Crystal	Symmetry	System	experiment	Functional	Theoretical energy band gap [eV]
tetragonal PbTiO₃	-	ε_[110] = +3%, uniaxial	-	r²SCANh	2.70
beta-Ga₂O₃	No. 12	+3.38% shear deformation between [001] and [010]	unstrained Ga2O3 (β, C2/m): band gap 4.7 eV (approximate)	HSE06@PBE	4.02
orthorhombic SrHgPBr	No. 25	-	-	r²SCAN+D3(BJ)-ATM	0.85
SnPt₂S₂Te₃Se	-	2D slab, uniaxial ε = +2.4% along the shortest lattice translation	-	r²SCAN+rVV10	1.39
monoclinic CuIn₂Al₃O₈	No. 8	biaxially strained by -0.5% in the (001) plane	-	DFT-LDA	0.00
tetragonal ordered Ge₀.₅Sn₀.₅O	No. 99	under 2 GPa pressure	-	r²SCAN+rVV10	0.47
tetragonal LaSnPd₂	No. 123	-	-	r²SCAN	0.00
alpha-NaOH	Cmcm	-	-	GW (G0W0 from PBE)	5.66